Calculated properties

- Cr3HfV2Te6 (space group P-31m): r2SCAN with spin-orbit coupling in second variation r2SCAN orbital moment on the atom with the largest magnetic moment 0.030 μB
- Mn4BiAs2 (space group P63/mmc): r2SCAN with spin-orbit coupling in second variation r2SCAN orbital moment on the atom with the largest magnetic moment 0.047 μB
- strontium hexaferrite (SrFe12O19): r2SCAN with spin-orbit coupling in second variation r2SCAN orbital moment on the atom with the largest magnetic moment 0.013 μB
- FeCoPd2Pt2 (space group #38): r2SCAN with spin-orbit coupling in second variation r2SCAN orbital moment on the atom with the largest magnetic moment 0.046 μB